Simulation summary

Calculations on the Sr_Hf-F_O associate in HfZrO₄ (space group #7) (polar orthorhombic phase, Hf and Zr in alternate (001) planes, charge 0, spin 1/2, on the O site with 2 Hf and 1 Zr at a mean 2.11 Å, about C1 symmetry, nucleus: Sr with 1 F at 2.25 Å and 7 O at 2.31 to 3.13 Å, part of the defect, 4.67 Å from the atom with the most spin) with DFT-HSE06 (remark: this charge is never the stable one; the defect's images may have set the spin's place; the isotropic part lacks core polarization) yield an isotropic ⁸⁷Sr hyperfine coupling a of -4.19 MHz and an axial ⁸⁷Sr hyperfine coupling b (A∥ = a + 2b) of -2.54 MHz. With DFT-HSE06, we obtain for Zn_Ti in antiferrodistortive SrTiO₃ (charge -1, spin 1/2, about C1 symmetry, nucleus: Sr with 12 O at 2.51 to 2.97 Å, 2.51 Å from the atom with the most spin) (remark: this charge is never the stable one; some of the distortion may be the host's own; the isotropic part lacks core polarization) an isotropic ⁸⁷Sr hyperfine coupling a of 4.83 MHz and an axial ⁸⁷Sr hyperfine coupling b (A∥ = a + 2b) of -0.35 MHz. Calculations on Sr_Ga in wurtzite GaN (charge +1, spin 1, about Cs symmetry, nucleus: Sr with 5 N at 2.30 to 3.00 Å, part of the defect, 2.34 Å from the atom with the most spin) with DFT-HSE06 (remark: rough, as it's sensitive to the k-mesh; the isotropic part lacks core polarization) yield an isotropic ⁸⁷Sr hyperfine coupling a of -24.9 MHz and an axial ⁸⁷Sr hyperfine coupling b (A∥ = a + 2b) of -5.35 MHz. With PBEsol on HSE06 geometries, we obtain for the W_Hf-Sr_Hf associate in baddeleyite-type HfO₂ (charge -2, spin 1, about C1 symmetry, nucleus: Sr with 7 O at 2.27 to 2.47 Å, part of the defect, 3.34 Å from the atom with the most spin) (remark: the isotropic part lacks core polarization) an isotropic ⁸⁷Sr hyperfine coupling a of -1.12 MHz and an axial ⁸⁷Sr hyperfine coupling b (A∥ = a + 2b) of -0.16 MHz. Calculations on Sr_Al in w-AlN (charge +1, spin 1, about Cs symmetry, nucleus: Sr with 5 N at 2.28 to 2.90 Å, part of the defect, 2.3 Å from the atom with the most spin) with DD-PBE0 on HSE06 geometries (remark: the isotropic part lacks core polarization) yield an isotropic ⁸⁷Sr hyperfine coupling a of -25.7 MHz and an axial ⁸⁷Sr hyperfine coupling b (A∥ = a + 2b) of -6.19 MHz.